Calculated properties

[ωB97M-V//r2SCAN+rVV10] non-crystalline Si₃N₄ with areal densities of 4.3 F and 4.3 NH per square nanometre, reaction N-H* + Hf(NMe2)4 → N-Hf(NMe2)3* + HNMe2 (Hf(NMe2)4 = tetrakis(dimethylamido)hafnium), 1.16 nm² cell (remark: r2SCAN+rVV10 missed its lab check on barriers; crowded by its periodic images; its edge-sharing tetrahedra may be unusually reactive; one patch of a glass that a learned potential made; the slab has a lower form): ETS − EIS, with the adsorbed state as initial state (IS) = 0.68 eV, apparent barrier (transition state vs. separated reactants) = -0.86 eV